Calculated properties

LuB2C4 [Pmma, #51]
functional: a learned potential, which relaxed it where DFT didn't
volume, as a learned potential alone relaxes it: 9.59 Å³ per atom
formation energy, as a learned potential alone relaxes it: -0.279 eV per atom
energy above rivals, as a learned potential alone relaxes it: 99 meV per atom

Li3ScBr6 [C2/m]
functional: r2SCAN meta-GGA
shear modulus: 12 GPa
Young's modulus: 29 GPa

Sr2GaO2(BO3) [C2, #5]
functional: r2SCAN+U
volume: 11.9 Å³/atom

U2SbTe [P4/mmm]
functional: GGA-PBE
formation energy: -0.33 eV/atom

intermetallic GdMgSn [I4/mmm, #139]
functional: r2SCAN meta-GGA
magnetic moment: 0.00 μB/atom

Pt5Sn [Cmmm]
functional: GGA-PBE
formation energy: -0.21 eV/atom

ilmenite-type zinc metagermanate [R-3, #148]
functional: r2SCAN meta-GGA
density: 6.26 g/cm³
energy above competing phases: 10 meV/atom
cohesive energy: 4.53 eV/atom

MnNi2N (manganese nickel nitride) [Pbcm, #57]
functional: r2SCAN+rVV10
magnetic moment: 0.31 μB/atom

Ce2U5O13 (cerium uranium oxide) [P1, #1]
functional: r2SCAN+U
density: 9.40 g/cm³
energy above competing phases: -14 meV/atom

HoCrWO6 (holmium chromium tungsten oxide) [Pna2_1, #33]
functional: r2SCAN+U
shear modulus: 102 GPa
Young's modulus: 258 GPa

cesium chromium trichloride [Cc, #9]
functional: r2SCAN+U+rVV10
largest altermagnetic splitting: 0.09 eV
mean altermagnetic splitting: 0.032 eV
lead of the best altermagnetic order over the best other: 15.6 meV per magnetic atom

Mn2(SO4)3 [P212121]
functional: r2SCAN+U
volume: 13.2 Å³/atom

Co3Fe8O16 [P2]
functional: r2SCAN+U
volume: 10.8 Å³/atom

NdTiN2 (neodymium titanium nitride) [R-3m, #166]
functional: GGA-PBE
remark: 4f moments left out
magnetic moment: 0.00 μB/atom

RbFeF3 (rubidium iron fluoride) [C2/m, #12]
functional: r2SCAN+rVV10
magnetic moment: 0.40 μB/atom
expt.: RbFeF3 (phase not stated): saturation moment per atom 0.103 μB (1.46 K, weak spontaneous moment)

La6Mn4P4O7 [P-4m2, #115]
functional: HSE06 hybrid DFT
largest atomic moment: 4.08 μB
magnetisation: 0.00 T

PtICl [C2/c]
functional: r2SCAN+D4
formation energy: -0.34 eV/atom

NiOs2Ir2 [I4/mmm]
functional: r2SCAN meta-GGA
shear modulus: 199 GPa
Young's modulus: 501 GPa

Cs4KGdS4 (cesium potassium gadolinium sulfide) [I-4, #82]
functional: GGA-PBE
largest atomic moment: 6.90 μB
magnetisation: 0.20 T
lead of parallel spins over the best other order: 0.0 meV per magnetic atom

intermetallic Mn2RuGa [F-43m, #216]
functional: r2SCAN meta-GGA
density: 8.40 g/cm³
energy above competing phases: -41 meV/atom
cohesive energy: 4.19 eV/atom
states at Fermi level: 0.34 per eV per atom

CaNi(SeO3)2 [P21/m]
functional: r2SCAN+U
largest atomic moment: 1.72 μB
magnetisation: 0.00 T
lead of parallel spins over the best other order: -5 meV per magnetic atom

intermetallic TiVRh4Ga2 [P4/mmm, #123]
functional: GGA-PBE
magnetic moment: 0.24 μB/atom

Ni3Pt5Al8 [Pm-3m]
functional: GGA-PBE
bulk modulus: 176 GPa

MgMn4Se5 [I-4]
functional: HSE06 hybrid DFT
computed band gap: 3.38 eV

intermetallic TaIr6Zn [Fm-3m, #225]
functional: GGA-PBE
volume: 14.8 Å³/atom

NiAs-type cobalt monoantimonide
functional: r2SCAN meta-GGA
largest atomic moment: 0.72 μB
magnetisation: 0.00 T
size of the spin polarisation at Fermi level: 0.0 %
lead of parallel spins over the best other order: -13.7 meV per magnetic atom

Hg3BeTe2Cl4 [P6_3mc, #186]
functional: HSE06 hybrid DFT
computed band gap: 4.16 eV

Th(AsO4)Cl [Cmcm, #63]
functional: r2SCAN meta-GGA
magnetic moment: 0.00 μB/atom

Na2ThS3 (sodium thorium sulfide) [C2/c, #15]
functional: HSEsol
formation energy: -1.82 eV/atom

GaCrV2O6 (gallium chromium vanadium oxide) [P1, #1]
functional: r2SCAN+U
volume: 10.0 Å³/atom

MgPuO2(OH)4·2H2O [C2/m, #12]
functional: r2SCAN+rVV10
formation energy: -1.67 eV/atom

Y(OH)S·H2O [Pmm2, #25]
functional: r2SCAN+rVV10
formation energy: -1.72 eV/atom